{"formula": "non-crystalline InGaZnO4", "case": "O atom (neighbours Zn at 1.97 Å (which has 4 O), Zn at 1.98 Å (5 O), Zn at 1.98 Å (4 O), Zn at 2.02 Å (4 O); 3.22 Å from the defect) at an O vacancy holding one H (charge 0; as H on metal; the missing O was bonded to 2 Ga and 1 Zn; nearest metals Ga at 1.9 Å, Zn at 2.5 Å, Ga at 2.9 Å, Ga at 3.0 Å and In at 3.6 Å)", "xc": "r2SCAN", "remark": "not checked against measurements; a learned potential made the glass; this form is never the stable one in HSE06", "¹⁷O isotropic hyperfine coupling constant [MHz]": -54.6, "¹⁷O hyperfine coupling Axx (smallest-magnitude principal value) [MHz]": -43.8, "¹⁷O HFC tensor principal value of intermediate magnitude [MHz]": -44.1, "largest-magnitude principal value of the ¹⁷O hyperfine tensor [MHz]": -75.9}